Calculated properties

[rVV10] trigonal CdGe₂Br₆ in P3̄m1: lowest q = 0 optical phonon frequency ν_opt (minus sign if imaginary) = 17.56 cm-1
[MACE-MPA-0 (machine-learned potential)] TiCu in P-6m2, -2.4% biaxial strain in the (0001) plane, other dimensions held: lowest q = 0 optical phonon frequency ν_opt (minus sign if imaginary) = 116.9 cm-1
[DFT (r2SCAN)] delta-TiH₂ in Fm3̄m: lowest q = 0 optical phonon frequency ν_opt (minus sign if imaginary) = 1112 cm-1
[SevenNet-0 (machine-learned potential)] tetragonal LiBeAs in P4/nmm: lowest q = 0 optical phonon frequency ν_opt (minus sign if imaginary) = 76.80 cm-1
[r²SCAN+rVV10] ScAsSe2Te in R3m: lowest q = 0 optical phonon frequency ν_opt (minus sign if imaginary) = 44.46 cm-1
[MACE-MPA-0 (machine-learned potential)] WC-type TaN: lowest q = 0 optical phonon frequency ν_opt (minus sign if imaginary) = 420.7 cm-1
[MACE-MPA-0 (machine-learned potential)] CoPt2Ni in Pmmm: lowest q = 0 optical phonon frequency ν_opt (minus sign if imaginary) = 82.28 cm-1
[DFT-PBE] orthorhombic ordered Cd₀.₅Hg₀.₅Te in Pmn2₁: lowest q = 0 optical phonon frequency ν_opt (minus sign if imaginary) = 20.76 cm-1
[DFT (LDA)] tetragonal In₂AlNSb₂ in I4̄m2: lowest q = 0 optical phonon frequency ν_opt (minus sign if imaginary) = 35.34 cm-1
[DFT-PBE] WSSe, two-dimensional crystal, -2% biaxial strain in its plane: lowest q = 0 optical phonon frequency ν_opt (minus sign if imaginary) = 191.1 cm-1
[CHGNet 0.3.0 (machine-learned potential)] beta-MoGe2 in I4/mmm: lowest q = 0 optical phonon frequency ν_opt (minus sign if imaginary) = -56.89 cm-1
[DFT-PBEsol] orthorhombic MgSiN₂: lowest q = 0 optical phonon frequency ν_opt (minus sign if imaginary) = 212.6 cm-1, mean high-frequency relative permittivity = 4.381, directionally averaged long-wavelength refractive index = 2.093
[MACE-MPA-0 (machine-learned potential)] orthorhombic In₂GaSb₂As in Imm2: lowest q = 0 optical phonon frequency ν_opt (minus sign if imaginary) = 47.36 cm-1
[DFT-PBE] trigonal MgZn₂SSe₂ in P3̄m1: lowest q = 0 optical phonon frequency ν_opt (minus sign if imaginary) = -107.5 cm-1
[PET-OMat-S (machine-learned potential)] hexagonal SrAlSi in P6̄m2: lowest q = 0 optical phonon frequency ν_opt (minus sign if imaginary) = 113.4 cm-1
[PET-OMAD-S+D3(BJ) (machine-learned potential)] GaAlNP in P3m1: lowest q = 0 optical phonon frequency ν_opt (minus sign if imaginary) = 110.3 cm-1
[DFT-PBE] cubic Ba₂AgSb in Fm3̄m, +3.38% shear strain between [110] and [001]: lowest q = 0 optical phonon frequency ν_opt (minus sign if imaginary) = 50.11 cm-1
[PET-OMAD-S (machine-learned potential)] tetragonal LiInBr₂ in P4/mmm: lowest q = 0 optical phonon frequency ν_opt (minus sign if imaginary) = -152.4 cm-1
[DFT-PBE] Ga2AlAs3 in I-4m2: lowest q = 0 optical phonon frequency ν_opt (minus sign if imaginary) = 72.71 cm-1
[PET-MAD-S 1.6 (machine-learned potential)] rhombohedral AlRuN₂ in R3̄m: lowest q = 0 optical phonon frequency ν_opt (minus sign if imaginary) = 149.8 cm-1
[AM05] alpha-B in R3̄m, +1.5% uniaxial strain along [1-100]: lowest q = 0 optical phonon frequency ν_opt (minus sign if imaginary) = 485.0 cm-1
[rVV10] monoclinic ZrPtSe₄ in P2/m, +3.38% shear strain between [001] and [010]: lowest q = 0 optical phonon frequency ν_opt (minus sign if imaginary) = -105.0 cm-1
[DFT-PBE] hexagonal close-packed Ti, +1% biaxial strain in the (0001) plane: lowest q = 0 optical phonon frequency ν_opt (minus sign if imaginary) = 135.9 cm-1
[PET-OMAD-S (machine-learned potential)] Ga2PSb in R3m: lowest q = 0 optical phonon frequency ν_opt (minus sign if imaginary) = 56.50 cm-1